First-principles data

SSeSi4Te2Zr4 in I4mm, #107 by PBEsol → V/N 19 Å^3/atom